Computed values

With PBEsol, we obtain for a (1 1 4)-oriented Sc2TiPt3 surface (space group Immm, orthorhombic) a work function of 3.90 eV. With r²SCAN, against HSE06's band edges, we obtain for Cu replacing Mg (CuMg) in MgCdSi2As4 (space group I-4, tetragonal) a defect's acceptor level, above the valence-band top of 0.59 eV and a defect's deepest level, from the nearer band edge of 0.59 eV.